Computed values

Within ωB97M-V//r2SCAN+rVV10, the reaction O-H* + AlMe3 → O-AlMe2* + CH4 (AlMe3 = trimethylaluminium) at a full inhibitor layer of acetic acid (bound by AcOH + OH* → C2H3O2* + H2O; 3.4 per nm²) on a-SiO2 slab with 4.1 surface OH per nm² (1.45 nm² of surface per supercell) (remark: not checked against measurements; one patch of a glass that a learned potential made; the slab has a lower form) is found to have a transition-state energy (relative to the separated reactants) of -0.05 eV, an activation barrier (from the adsorbed state) of 1.18 eV, a shift of the transition-state energy by the inhibitor (inhibited less uninhibited surface, each at its best site) of 0.67 eV, a reaction energy (from the separated reactants to the adsorbed products) of -2.67 eV and a reaction energy (from the separated reactants to the separated products) of -2.48 eV.
Within optB88-vdW//r2SCAN+rVV10, the reaction [C6H4N3]* + Mo(CO)6 → [C6H4N3]Mo(CO)5* + CO at a full inhibitor layer of benzotriazole (bound by benzotriazole + NH2* → C6H4N3* + NH3; 3.4 per nm²), less one molecule per cell, on amorphous Si3N4, surface groups: 4.3 NH2/nm² + 4.3 NH/nm² (1.16 nm² of surface per supercell) (remark: not checked against measurements; an unconfirmed saddle; its edge-sharing tetrahedra may be unusually reactive; one patch of a glass that a learned potential made; the slab has a lower form) is found to have a transition-state energy (relative to the separated reactants) of 0.43 eV and an activation barrier (from the adsorbed state) of 1.33 eV.